fluorine-terminated m-ZrO2(-111) with a F surface density of 18.0 nm⁻², reaction Zr* + F* + Hdmae(g) → Zr(dmae)* + HF(g) (dmae = 2-dimethylaminoethoxide) at a top Zr atom (originally bonded to 6 F; already out on the surface, 6.4 Å from its lattice site), surface: rebuilt, cell area: 1.33 nm² | HSE06-D3(BJ)//r2SCAN+rVV10 (remark: not checked against measurements; the surface has many rebuilt forms, and lower ones may exist; the surface is metastable, as it has a lower form) | reaction energy of the ligand's uptake: -0.95 eV